First-principles data

Crystal, Symmetry, Theory, Volume [Å³/atom]
Ca2Y4Ag3, #38, DFT-PBEsol, 27
MgPtPd4, #65, MACE-MPA-0 (machine-learned potential), 16